First-principles data

We ran ωB97M-V//PBE0-D3(BJ) on gaseous WO2Cl2 (10 Pa partial pressure, N2 buffer gas at 100 Pa) (remark: not checked against measurements) and found that its log10 of the thermodynamic equilibrium fraction of formula units found as monomers at T = 100 °C is 0.0, its log10 of the thermodynamic equilibrium fraction of formula units found as monomers at T = 200 °C is 0.0, its log10 of the thermodynamic equilibrium fraction of formula units found as monomers at T = 300 °C is 0.0 and its log10 of the thermodynamic equilibrium fraction of formula units found as monomers at T = 400 °C is 0.0. When the reactant complex of the gas-phase reaction HCl + Si(NH2)3 → H + SiCl(NH2)3 (doublet; second reactant: a molecular model of a K centre, which is a threefold Si with an unpaired electron; surface modeled: silicon nitride) is calculated with PBE0-D3(BJ)//ωB97X-D3(BJ) (remark: not checked against measurements), the H_rel (298 K, separated reactants as zero) is -38.4 kJ/mol. We ran PBE0-D3(BJ) on the gas-phase reaction [CuI]2 → 2 CuI (remark: not checked against measurements) and found that its ΔH_diss at 298 K is 227.4 kJ/mol and its reaction entropy at 298 K and 1 bar is 144 J/(mol K). When the dissociative attachment process e + YCl2I → Cl + YClI⁻ in the gas phase is calculated with CCSD(T)//ωB97X-D3(BJ) (remark: not checked against measurements), the thermodynamic threshold energy at 0 K is 3.57 eV. When Ta(CH2) on Al-terminated Al3Ta(110) is calculated with r2SCAN+rVV10//rev-vdW-DF2 (remark: the same calculation in rev-vdW-DF2 missed its lab check), the formation energy relative to Ta(s), CH4(g) and H2(g) is 2.55 eV. We ran B2GP-PLYP-D3(BJ)//ωB97X-D3(BJ) on the gas-phase dissociative electron attachment e⁻ + TaCl3(OiPr) → TaCl2(OiPr)⁻ + Cl (remark: not checked against measurements) and found that its thermodynamic threshold energy at 0 K is 3.58 eV. We ran r²SCAN on the Si(La) defect in A-type La2O3 and found that its closest silicon–oxygen distance, charge state +1 is 1.64 Å, its distance of the Si atom from the lattice site, charge +1 is 0.88 Å, its closest silicon–oxygen distance, charge state -1 is 1.73 Å and its distance of the Si atom from the lattice site, charge -1 is 0.91 Å. When a wurtzite Al0.67Sc0.33N(0001) film sandwiched between two Pt(111) electrodes under short-circuit boundary conditions (8 cation planes thick, ordered alloy with zigzag chains of the rarer cation, at -2% biaxial strain, fcc Pt strained to fit the film, abrupt single-domain model, at the interface that the polarization points away from) is calculated with r2SCAN+rVV10 (remark: not checked against measurements), the interfacial N–Pt contact density (N in the film, Pt in the electrode) is 11.3 per nm², the length of the shortest contact between nitrogen in the film and platinum in the electrode is 2.08 Å, the mean contact distance between the film's nitrogen and the electrode's platinum atoms is 2.11 Å, the interfacial Sc–Pt contact density (Sc in the film, Pt in the electrode) is 15.1 per nm², the length of the shortest contact between scandium in the film and platinum in the electrode is 2.70 Å and the mean contact distance between the film's scandium and the electrode's platinum atoms is 3.33 Å. When Pd5InAs (palladium indium arsenide) (space group No. 123) (crystal structure from r2SCAN) is calculated with r2SCAN + spin-orbit coupling, the mean Fermi velocity vF is 7.04 ×10⁵ m/s. We ran PBEsol + Boltzmann transport with a constant mean free path on Lu3Ni2Ge3 (lutetium nickel germanide) (space group No. 63) (structure optimized with r2SCAN, axes chosen so that c > b > a) (remark: the same calculation in r2SCAN missed its lab check; so anisotropic that a polycrystal's value can lie far from the mean) and found that its ordinary low-field Hall coefficient RH for B ∥ a at 295 K (negative for electrons) is -2.82 ×10⁻¹⁰ m³/C, its ordinary Hall coefficient for B ∥ b and ωcτ ≪ 1 at 295 K (RH < 0 for electrons) is 6.68 ×10⁻¹⁰ m³/C, its low-field ordinary RH (295 K, H ∥ c) is 9.71 ×10⁻¹⁰ m³/C and its ordinary ⟨RH⟩ (295 K, B → 0, orientation average) is 4.53 ×10⁻¹⁰ m³/C. We ran HSE06 ΔSCF on r2SCAN+rVV10 geometries on an N atom (bonded to 2 C and Hf, and to Hf of the surface; N-C 1.48 to 1.49 Å, N-Hf 2.35 Å, N-surface Hf 2.16 Å) of intact adsorbed Hf(NMe2)4 on fluorinated monoclinic HfO2(-111), with 18.3 F per nm² (coverage 0.76 per nm²) (remark: not checked against measurements; the surface is metastable, as it has a lower form; a bond of the surface opens) and found that its N 1s binding energy shift relative to N bonded to 2 C and one Hf in gas-phase TDMAH is 2.60 eV. When the reaction BCl3 → BCl2* + Cl* (opening one of the surface's Si-Si bonds) on silicon (100) surface, 2×1 dimer reconstruction, with one chlorine atom on each dimer atom (1.18 nm² supercell) is calculated with r2SCAN+rVV10 (remark: not checked against measurements), the ΔE, separated reactants → adsorbed products is 1.70 eV.